First-principles data

compound & symmetry & system & functional & remark & γ_surf [J m-2] \\
\hline
Pb4SnS5 & C2/m, no. 12 & (110) facet, slab thickness = 7.8 Å & mBEEF & doubtful: it includes the strain energy of another functional's geometry & 0.27 \\
Ni3CuAl2 & Cmmm, no. 65 & (100) facet, slab thickness = 5.2 Å & r²SCAN & - & 2.27 \\
YGe3 & Cmcm, no. 63 & (100) facet, slab thickness = 10.0 Å & PET-OMat-S (machine-learned potential) & - & 1.02 \\
CsOsNO3 & Pnma, no. 62 & (010) facet, slab thickness = 10.9 Å & GGA-PBEsol & - & 0.11 \\